Simulation summary

Cu (copper) [Fm-3m], substitutional Mo-P pair (both on Cu sites), 108-site supercell, 3.58 Å apart, on lattice sites 3.57 Å apart, sharing 4 host neighbours | r2SCAN | relaxation volume difference ΔΩ<sub>rel</sub> (pair minus sum of isolated defects): 0.2 Å3 | maximum host-atom displacement: 0.05 Å | q<sub>Bader</sub>(Mo): 0.54 e | shortest molybdenum-copper distance: 2.56 Å | Mo off-site displacement: 0.03 Å | q<sub>Bader</sub>(P): -0.54 e